Calculated properties

At the r2SCAN+U level, Cu2V6O15 (space group P-1, No. 2) shows a plasma frequency ω_p of 1.05 eV, an RMS Fermi velocity of 1.87 ×10⁵ m/s, a ρ·λ of 92.4 ×10⁻¹⁶ Ω m², a minimum plasma frequency of 0.22 eV, a highest plasma frequency ω_p in any direction of 1.78 eV and a ρλ product along the best axis of 33.2 ×10⁻¹⁶ Ω m².